When RuZnSi4 [I4/mcm] is calculated with r2SCAN, the quadrupole coupling size (Zn) is 27.7 MHz, the highest NQR line (Zn) is 8.31 MHz, the field gradient Vzz (Si) is 1.97 ×10²¹ V/m² and the field gradient's asymmetry (Si) is 0.05.
We ran r2SCAN on HfZr$_{2}$CoCu$_{2}$Al$_{3}$ [#38] and found that its quadrupole coupling size (Zr) is 21.2 MHz, its highest NQR line (Zr) is 6.16 MHz, its field gradient Vzz (Co) is -2.55 ×10²¹ V/m², its field gradient's asymmetry (Co) is 0.11, its quadrupole coupling size (Co) is 25.9 MHz and its highest NQR line (Co) is 5.55 MHz.